Calculated properties

When Ga$_2$In$_3$P$_2$Sb$_3$ [R3m] (constrained to the In$_3$Al$_2$P$_2$Sb$_3$ lattice) is calculated with DFT (PBEsol) (remark: without LO-TO splitting), the highest zone-center phonon is 329 cm⁻¹.